compound & space group & functional & ΔH$_f$ [eV per atom] \\
\hline
Zr4GaZnC2 & P-6m2 & r2SCAN & -0.74 \\